DFT results

(11-20)-oriented CoNi3Cu2 surface in P3m1, No. 156, slab thickness = 7.4 Å
functional: r2SCAN meta-GGA
surface energy per unit area: 2.29 J/m2

MgScCu2 in P63/mmc, (10-10) surface, 7.6 Å film
functional: MS-B86bl
remark: doubtful: it includes the strain energy of another functional's geometry
surface energy per unit area: 1.60 J/m2

(11-20)-oriented Ba2Rh2Zn surface in R-3m, No. 166, slab thickness = 6.7 Å
functional: DFT-LDA
remark: doubtful: it includes the strain energy of another functional's geometry
surface energy per unit area: 0.95 J/m2

(001)-oriented Hf2NiGe2 surface in C2/m, No. 12, slab thickness = 8.5 Å
functional: r2SCAN meta-GGA
surface energy per unit area: 1.85 J/m2

HfNb5C4 in C2/m, (100) surface, 19.9 Å film
functional: mBEEF
remark: doubtful: it includes the strain energy of another functional's geometry
surface energy per unit area: 2.12 J/m2

(11-20)-oriented LiTiTe2 surface in P-3m1, No. 164, slab thickness = 9.7 Å
functional: MACE-MPA-0 (machine-learned potential)
surface energy per unit area: 0.36 J/m2

(11-20)-oriented BaZnOS surface in P3m1, No. 156, slab thickness = 4.0 Å
functional: PET-OMAD-S+D3(BJ) (machine-learned potential)
surface energy per unit area: 0.72 J/m2

Zn3SSeTe in Imm2, (100) surface, 6.0 Å film
functional: r2SCAN meta-GGA
surface energy per unit area: 0.41 J/m2

Ga3Al2P4Sb in R3m, (11-20) surface, 7.9 Å film
functional: r2SCAN meta-GGA
surface energy per unit area: 0.75 J/m2

(100)-oriented SrMoO4 surface in Cmcm, No. 63, slab thickness = 7.6 Å
functional: HSE12
remark: doubtful: it includes the strain energy of another functional's geometry
surface energy per unit area: 0.22 J/m2

Rb2MgCl2I2 in I4/mmm, (100) surface, 7.6 Å film
functional: HSE06 hybrid DFT
surface energy per unit area: 0.18 J/m2

(010)-oriented ordered CdS0.6Se0.4 surface in Cm, No. 8, slab thickness = 4.2 Å
functional: DFT (PBEsol)
surface energy per unit area: 0.32 J/m2

CdZn3S3Se in Cm, (010) surface, 7.8 Å film
functional: PET-OMat-S (machine-learned potential)
surface energy per unit area: 0.30 J/m2

TlSbO4 in Cmmm, (100) surface, 10.3 Å film
functional: PET-MAD-S 1.6 (machine-learned potential)
surface energy per unit area: 1.88 J/m2

Ba6PdAg5 in Cmmm, (010) surface, 16.7 Å film
functional: r2SCAN meta-GGA
surface energy per unit area: 0.45 J/m2

(100)-oriented BaIr2BAs surface in I4mm, No. 107, slab thickness = 7.9 Å
functional: DFT (PBEsol)
surface energy per unit area: 1.36 J/m2